HSEsol run on AlAuTa2(110) slab (P4mm), slab thickness = 6.0 Å (remark: doubtful) finished: DOS within ~0.2 eV of E_F = 0.488 states/eV per atom
PBEsol run on CrW3V4(110) slab (P4/mmm), slab thickness = 4.3 Å finished: DOS within ~0.2 eV of E_F = 1.573 states/eV per atom
r²SCAN run on Zn9Sc2Ca(100) slab (C2/m), slab thickness = 12.8 Å finished: DOS within ~0.2 eV of E_F = 0.547 states/eV per atom
r2SCAN+rVV10 run on MnBa2O4(100) slab (I4/mmm), slab thickness = 9.8 Å (remark: not the ground state) finished: DOS within ~0.2 eV of E_F = 0.179 states/eV per atom, spin polarization near the Fermi level = 6.71 %, largest atomic spin magnetic moment = 2.787 Bohr magnetons
MS1 run on RuThSi3(100) slab (I4mm), slab thickness = 8.4 Å finished: DOS within ~0.2 eV of E_F = 0.507 states/eV per atom
PBEsol run on Sn2InPd2RhY3(010) slab (Amm2), slab thickness = 13.3 Å (remark: doubtful) finished: DOS within ~0.2 eV of E_F = 0.486 states/eV per atom
r2SCAN+D3(BJ)-ATM+SOC run on Bi2ZnSc6(10-10) slab (P-62m), slab thickness = 6.7 Å finished: DOS within ~0.2 eV of E_F = 1.213 states/eV per atom
r2SCAN+SOC run on Nb3HfC2N2(010) slab (Cm), slab thickness = 6.1 Å (remark: doubtful: the cells may differ in a second way, such as a distortion that only some of them made, so their differences needn't come from the stated change) finished: DOS within ~0.2 eV of E_F = 0.387 states/eV per atom
r2SCAN+D3(BJ) run on InTi5(010) slab (Amm2), slab thickness = 7.3 Å finished: DOS within ~0.2 eV of E_F = 1.315 states/eV per atom
r²SCAN run on SnInAu2(11-20) slab (R3m), slab thickness = 7.9 Å finished: DOS within ~0.2 eV of E_F = 0.364 states/eV per atom
HSE06 run on GaGe2Sb (I-42d), (110) surface, 6.3 Å film (remark: doubtful) finished: DOS within ~0.2 eV of E_F = 0.170 states/eV per atom
PBEsol run on HfZrN2 (Pmmn) finished: DOS within ~0.2 eV of E_F = 0.267 states/eV per atom, Hill-averaged shear modulus G_H = 164.5 GPa, E_VRH = 410.5 GPa, Poisson's ratio (Voigt–Reuss–Hill average) = 0.248, longitudinal sound velocity v_l (polycrystalline) = 6.786 km s⁻¹, polycrystalline transverse sound velocity = 3.929 km s⁻¹
PBEsol+SOC run on Al4Cu2Fe(0001) slab (R-3m), slab thickness = 13.2 Å (remark: doubtful) finished: DOS within ~0.2 eV of E_F = 0.597 states/eV per atom, largest atomic spin magnetic moment = 0.001 Bohr magnetons
r²SCAN run on LaPdGaAl2, (100) film, about 9 Å thick ({100} on the underlying tetragonal axes), with Tl for the outermost Al finished: DOS within ~0.2 eV of E_F = 0.599 states/eV per atom
r²SCAN run on RhNiP (P-62m) finished: DOS within ~0.2 eV of E_F = 0.431 states/eV per atom
HSE06 run on Ni5Ti3 (P4/mmm) finished: DOS within ~0.2 eV of E_F = 0.380 states/eV per atom
HSE06 run on Cu5Ta(101) slab (P4/mmm), slab thickness = 5.2 Å finished: DOS within ~0.2 eV of E_F = 0.494 states/eV per atom
r2SCAN-L run on CoPdNi (C2/m) finished: DOS within ~0.2 eV of E_F = 0.909 states/eV per atom, spin polarization near the Fermi level = -70.54 %, largest atomic spin magnetic moment = 1.911 Bohr magnetons
HLE17 run on Nb2HfN(101) slab (P4/nmm), slab thickness = 9.3 Å finished: DOS within ~0.2 eV of E_F = 0.935 states/eV per atom
PBEsol run on Mn2YSi (R3m) finished: DOS within ~0.2 eV of E_F = 0.831 states/eV per atom, avg. Fermi velocity v_F = 2.397 10⁵ m/s, Hill-averaged shear modulus G_H = 67.00 GPa, E_VRH = 172.0 GPa, C11 = 255.4 GPa, C12 = 94.77 GPa
PBEsol run on Zn4Ni2Y(001) slab (P42/mnm), slab thickness = 8.0 Å finished: DOS within ~0.2 eV of E_F = 0.538 states/eV per atom
PBEsol run on RuNb2Te4 (C2/m) finished: DOS within ~0.2 eV of E_F = 0.529 states/eV per atom, Hill-averaged shear modulus G_H = 51.53 GPa, E_VRH = 132.2 GPa, Poisson's ratio (Voigt–Reuss–Hill average) = 0.283, longitudinal sound velocity v_l (polycrystalline) = 4.462 km s⁻¹, polycrystalline transverse sound velocity = 2.455 km s⁻¹
HSE06 run on Al5Zn2Ba(100) slab (Immm), slab thickness = 4.2 Å (remark: doubtful) finished: DOS within ~0.2 eV of E_F = 0.482 states/eV per atom
MVS run on Hf4RhIn (P4/mmm), (110) surface, 9.1 Å film finished: DOS within ~0.2 eV of E_F = 0.597 states/eV per atom
MS-PBEl run on Cu2Mg(10-10) slab (P63/mmc), slab thickness = 12.8 Å finished: DOS within ~0.2 eV of E_F = 0.370 states/eV per atom
HISS run on Ni3Si4 (C2/m), (001) surface, 4.5 Å film finished: DOS within ~0.2 eV of E_F = 0.367 states/eV per atom
r2SCAN+SOC run on Zr4C2SbS(11-20) slab (P-6m2), slab thickness = 8.5 Å finished: DOS within ~0.2 eV of E_F = 0.497 states/eV per atom
LDA run on TiMnRuSn (F-43m), (110) surface, 6.5 Å film finished: DOS within ~0.2 eV of E_F = 0.915 states/eV per atom, spin polarization near the Fermi level = -46.12 %, largest atomic spin magnetic moment = 3.024 Bohr magnetons
LDA run on Pt2NiCuAl6 (P3m1) finished: DOS within ~0.2 eV of E_F = 0.200 states/eV per atom
PBEsol run on YMg5Ba4, (110) slab, slab thickness of about 12 Å, surface indexed in the ordered cell finished: DOS within ~0.2 eV of E_F = 1.158 states/eV per atom
r²SCAN run on CoNbTi2 (P4/mmm) finished: DOS within ~0.2 eV of E_F = 1.057 states/eV per atom, avg. Fermi velocity v_F = 2.778 10⁵ m/s
WC run on Zn6Ag3Au2(100) slab (C2/m), slab thickness = 12.5 Å finished: DOS within ~0.2 eV of E_F = 0.281 states/eV per atom